Computed values

When interstitial O at the asymmetric 70° grain boundary (10 -6 -4 1)/(8 -6 -2 -9) in hcp Ru (site ranked 115 of 137 from the most stable by a learned potential, 0.99 solute atoms per nm²) is calculated with DFT-r2SCAN (remark: not checked against measurements), the segregation energy from its most stable site in bulk Ru (negative if bound) is -0.20 eV.